LDA run on Ba2AuS2Cl (space group C2/m, no. 12) (remark: doubtful: the cells may differ in a second way, such as a distortion that only some of them made, so their differences needn't come from the stated change) finished: directionally averaged hole effective mass (harmonic mean) = 1.553 m_0
PBEsol run on Cs4RhO4 (space group C2/m, no. 12) (remark: doubtful) finished: directionally averaged hole effective mass (harmonic mean) = 2.388 m_0
PBEsol run on Li4La3SbO8 (space group I4mm, no. 107) finished: directionally averaged hole effective mass (harmonic mean) = 0.192 m_0
r2SCAN run on Cu4Ge2SeS5 (space group P1, no. 1) (remark: doubtful) finished: directionally averaged hole effective mass (harmonic mean) = 0.419 m_0
r2SCAN run on CdAl4Sb3AsSe (space group Pm, no. 6) finished: directionally averaged hole effective mass (harmonic mean) = 0.257 m_0, median of the energy distribution of optical transitions = 4.249 eV
r2SCAN run on In2SnSiO6 (space group P31m, no. 157) finished: directionally averaged hole effective mass (harmonic mean) = 0.988 m_0, median of the energy distribution of optical transitions = 8.086 eV, enthalpy of mixing ΔH_mix from the P-31m end members InSiO3 and InSnO3 = -16.79 meV atom⁻¹
TASK run on NaSrBi (space group P-62m) finished: directionally averaged hole effective mass (harmonic mean) = 0.338 m_0
r2SCAN run on Cd4ZnSe3S2 (space group C2, no. 5) finished: directionally averaged hole effective mass (harmonic mean) = 0.309 m_0, enthalpy of mixing ΔH_mix from the I-4 end members Cd4ZnS5 and Cd4ZnSe5 = 3.244 meV atom⁻¹